Task: estimate the PET-OMAD-S (machine-learned potential) result for a Cu2InSeS2(010) slab [Cc] (11.6 Å thick film).
Answer: surface energy 0.49 J/m²

Q: What does optB88-vdW give for a HfPt2(101) slab [I4/mmm] (12.7 Å thick film) (remark: doubtful: it includes the strain energy of another functional's geometry)?
A: The surface energy is 2.13 J/m².

Q: What does PBEsol give for a Hf2TiNi(110) slab [P4/mmm] (11.0 Å thick film)?
A: The surface energy is 1.86 J/m².

Q: What does MACE-MPA-0 (machine-learned potential) give for a Pt2Au(110) slab [I4/mmm] (7.9 Å thick film)?
A: The surface energy is 1.53 J/m².

Q: What does HSE12+SOC give for a RbAlS2(110) slab [Ama2] (10.5 Å thick film) (remark: doubtful: it includes the strain energy of another functional's geometry)?
A: The surface energy is 0.55 J/m².

Q: What does LDA give for the (100) surface of Hf4Fe [I4/m] (11.5 Å film) (remark: doubtful: it includes the strain energy of another functional's geometry)?
A: The surface energy is 2.04 J/m².

Q: What does HSE06 give for the (11-20) surface of Ga4NP2As [P3m1] (3.7 Å film) (remark: doubtful: it includes the strain energy of another functional's geometry)?
A: The surface energy is 0.28 J/m².

Task: estimate the PBEsol result for the (11-20) surface of Pt3Ni5 [R3m] (6.6 Å film).
Answer: surface energy 2.31 J/m²

Task: estimate the MACE-MPA-0 (machine-learned potential) result for a ScWN3(010) slab [P21/m] (5.2 Å thick film).
Answer: surface energy 1.29 J/m²

Q: What does PBEsol+D3 give for an In2AsBi(110) slab [I-42d] (4.6 Å thick film) (remark: doubtful: it includes the strain energy of another functional's geometry)?
A: The surface energy is 0.48 J/m².

Q: What does vdW-DF3-opt1 give for a Cd2HgS2Te(100) slab [I-4m2] (6.5 Å thick film) (remark: doubtful: it includes the strain energy of another functional's geometry)?
A: The surface energy is 0.40 J/m².

Q: What does PBEsol+D3(BJ) give for a CsTlTeSe2(010) slab [C2/m] (10.7 Å thick film) (remark: doubtful: it includes the strain energy of another functional's geometry)?
A: The surface energy is 0.41 J/m².

Q: What does HSE06 give for the (010) surface of NaO3 [Imm2] (8.1 Å film) (remark: doubtful: it includes the strain energy of another functional's geometry)?
A: The surface energy is 0.53 J/m².

Task: estimate the PBEsol result for the (010) surface of BaVSn2F8 [P-1] (11.0 Å film).
Answer: surface energy 0.11 J/m²

Task: estimate the LDA result for a Mo2Ru5(11-20) slab [R-3m] (4.0 Å thick film) (remark: doubtful: it includes the strain energy of another functional's geometry).
Answer: surface energy 3.34 J/m²

Task: estimate the PBEsol result for a Zn2SnAs3(010) slab [Cc] (12.2 Å thick film).
Answer: surface energy 0.70 J/m²